DFT results

| crystal | case | theory | remark | result |
|---|---|---|---|---|
| non-crystalline SiO2 with free OH at an areal density of 1.4 nm⁻² | etch step (*O)2Si(OH)2 + H2O(g) + H2O(g) → (*O)Si(OH)3 + *OH + H2O(g) (H2O breaking the Si-O back bond, with a second H2O as the proton's relay; once the site has reacted with 1 H2O), at the Si that starts bonded to O at 1.61, O at 1.62, O at 1.63 and O at 1.63 Å, whose 1.63 Å bond breaks, 1.45 nm² cell | rev-vdW-DF2//r2SCAN+rVV10 | r2SCAN+rVV10 missed its lab check on barriers; one patch of a glass that a learned potential made; one site of one small amorphous model; the barrier may be largely the molecule's release from another site; the surface is metastable, as it has a lower form | forward barrier from the adsorbed state 0.81 eV; transition-state energy relative to the separated reactants -0.36 eV; backward activation energy Ea,b (adsorbed products as reference) 0.24 eV |
| hydroxylated monoclinic HfO2(-111), with 2.3 terminal OH and 2.3 bridging OH per nm² | Cl atom (in Cl3Ge; bonded to Ge, and to Hf of the surface; one of 2 alike) of reacted GeCl4 (split into Cl3Ge (on Hf and O) and Cl (on Hf)), coverage 0.76 per nm² | r2SCAN ΔSCF on r2SCAN+rVV10 geometries | not checked against measurements; other products may be lower | chemical shift ΔEb of the chlorine 2p3/2 binding energy relative to chlorine bonded to germanium in GeCl4 vapour -2.77 eV; initial-state contribution to the Cl 2p3/2 core-level shift relative to Cl bonded to Ge in gas-phase GeCl4 -1.27 eV; final-state contribution to the Cl 2p3/2 core-level shift relative to Cl bonded to Ge in gas-phase GeCl4 -1.50 eV |